the reaction 1/2 [IrCl3]2(g) + 3 HCOOH(g) → Ir(s) + 3 CO2(g) + 3/2 H2(g) + 3 HCl(g) by RPBE//rev-vdW-DF2 (remark: this method missed its lab check, putting depositions too far uphill) -> electronic reaction energy ΔE_r -2.18 eV, reaction free energy at 200 °C with each gas at 1 bar -5.01 eV, reaction free energy at 300 °C with each gas at 1 bar -5.48 eV, reaction free energy at 400 °C with each gas at 1 bar -5.95 eV
reaction 1/2 [RhCl(CO)2]2(g) + 1/6 (CH3)2NNH2(g) → Rh(s) + 1/3 HCN(g) + 2 CO(g) + HCl(g) by rev-vdW-DF2 (remark: this method missed its lab check, putting depositions too far uphill) -> electronic reaction energy ΔE_r 2.10 eV, reaction free energy at 200 °C with each gas at 1 bar 0.07 eV, reaction free energy at 300 °C with each gas at 1 bar -0.31 eV, reaction free energy at 400 °C with each gas at 1 bar -0.68 eV
reaction Ru(chd)(CO)3(g) → Ru(s) + C6H6(g) + 3 CO(g) + H2(g), chd: 1,3-cyclohexadiene by rev-vdW-DF2 (remark: this method missed its lab check, putting depositions too far uphill) -> electronic reaction energy ΔE_r 2.60 eV, reaction free energy at 200 °C with each gas at 1 bar -0.44 eV, reaction free energy at 300 °C with each gas at 1 bar -0.99 eV, reaction free energy at 400 °C with each gas at 1 bar -1.54 eV
reaction 2 MoO2Cl2(g) + SiH(CH3)3(g) → Mo(s) + MoOCl2(g) + SiCl2(g) + 3 CO(g) + 5 H2(g) by optB88-vdW//rev-vdW-DF2 (remark: this method missed its lab check, putting depositions too far uphill) -> electronic reaction energy ΔE_r 9.42 eV, reaction free energy at 200 °C with each gas at 1 bar 3.88 eV, reaction free energy at 300 °C with each gas at 1 bar 2.93 eV, reaction free energy at 400 °C with each gas at 1 bar 1.98 eV